| Crystal | Symmetry | Case | experimental value | Functional | Remark | Result |
|---|---|---|---|---|---|---|
| Ni2PtFe | R-3m | - | - | WC | - | density of states within about 0.2 eV of the Fermi level 1.065 states/eV per atom; mean Fermi velocity 3.247 10⁵ m/s; spin polarisation near the Fermi level -64.33 %; largest spin moment on one atom 2.740 μB |
| SnSi3 | P-4m2 | - | - | DFT-r2SCAN | - | volume 23 Å³ per atom |
| InCo2Zr2 | P4/mbm | - | - | DFT (LDA) | doubtful: it includes the strain energy of another functional's geometry | formation energy -0.4 eV per atom |
| AlBiO3 | R3m | external pressure of 2.5 GPa | AlBiO3 (perovskite, R3c) at ambient pressure: density 8.201 g/cm³ (from unit-cell volume) | DFT-PBEsol | - | lattice constant a 5.327 Å; lattice constant c 6.653 Å; density 8.653 g/cm³; mean distance to the nearest neighbour 1.941 Å |
| SnGe4SeTe4 | R3m | uniaxially strained by -0.75% along [0001] | - | DFT-PBEsol | - | energy relative to the unstrained cell 0.229 meV/atom; uniaxial stress, positive in tension -0.333 GPa |
| Zn3MgS2Se2 | P3m1 | uniaxially strained by -2.25% along [0001] | - | WC | - | theoretical band gap 1.4 eV |
| HP3-SiS2 | - | - | - | DFT-PBEsol | - | lowest optical phonon at the zone centre (negative if imaginary) 114.4 cm⁻¹ |
| W4MoC5 | Cm | -2% uniaxial strain along [010] | - | DFT-r2SCAN | - | longest distance from W to its first shell of neighbours 2.208 Å; mean transverse strain 0.415 % |